DFT results

LDA run on GaAl3AsSb3 in Cm, +2% biaxial strain in the (100) plane finished: strain energy per atom = 8.439 meV atom⁻¹, average of the two in-plane principal stresses (tension taken as positive) = 2.409 GPa
PBE run on Zn2PbGeO6 in R3 (remark: doubtful: the gap is so narrow that the bands may be inverted) finished: conduction-band effective mass = 0.14 m_e
r2SCAN0 run on ordered In0.5Al0.5N in Pmc21 finished: calculated band-gap energy = 3.6 eV; vs observed: In0.5Al0.5N (alloy, wurtzite, P63mc): optical gap 2.56 eV (film, sputtered on sapphire, degenerate n-type 10^20-10^21 cm-3, Burstein-Moss shifted)
r2SCAN run on MoSn2 in P6222 (remark: without LO-TO splitting) finished: highest-frequency Γ mode without LO–TO splitting = 214 cm-1
PET-OMat-S (machine-learned potential) run on MgNi3O4 in R-3m, +1.2% biaxial strain in the (11-20) plane finished: strain energy per atom = 2.761 meV atom⁻¹, average of the two in-plane principal stresses (tension taken as positive) = 3.912 GPa
PBE run on antimony trisulfide (Sb2S3), two-dimensional (2D) nanosheet, +4.8% uniaxial strain along a shortest lattice vector finished: ionization potential = 5.9 eV
GFN1-xTB (tight binding) run on Ge4Si in Imma, -3% biaxial strain in the (010) plane, other dimensions held finished: strain energy per atom = 24.40 meV atom⁻¹, average of the two in-plane principal stresses (tension taken as positive) = -5.741 GPa
WC run on Fe2Ni in I4/mmm, at 1.5 GPa finished: net spin moment = 1.9 μ_B/atom